crystal	space group	functional	result
Y2PtZn3	Pmm2	r2SCAN	elastic constant (C11) 96.1 GPa; elastic constant (C12) 56.9 GPa; elastic constant (C13) 61.8 GPa; elastic constant (C22) 154 GPa; elastic constant (C23) 73.8 GPa; elastic constant (C33) 156 GPa
Ge3Ir4TiY2	P-4m2	r2SCAN	mean Bader charge (Y) 1.81 e; mean Bader charge (Ti) 1.43 e; mean Bader charge (Ir) -1.36 e; mean Bader charge (Ge) 0.13 e
B15Li	Imma	HSE06	calculated least direct gap 0.19 eV; calculated band gap with spin-orbit coupling 0.19 eV; calculated least direct gap with spin-orbit coupling 0.19 eV
C28H32Br2CuN8O2	P-1	r2SCAN+rVV10	magnetic moment 0.01 μB/atom
CsI6ScY	C2	r2SCAN+rVV10	formation energy -1.51 eV/atom
Ba2InOSr	P4/mmm	r2SCAN+rVV10	nearest neighbours (Sr–O) 2.54 Å; nearest neighbours (Ba–O) 2.77 Å; nearest neighbours (Ba–In) 3.76 Å
B2H6Ra	R3m	r2SCAN+rVV10	hole mass (in the ab plane) 5.8 m_e; hole mass (along c) 0.58 m_e
Cl4NaOTa	C2	r2SCAN+rVV10	electrons per atom (filled shells, Ta 5d) 2.6; band centre from the valence band top (filled shells, Ta 5d) -3.05 eV; electrons per atom (filled shells, O 2p) 4.8; band centre from the valence band top (filled shells, O 2p) -2.51 eV; electrons per atom (filled shells, Cl 3p) 5.4; band centre from the valence band top (filled shells, Cl 3p) -1.41 eV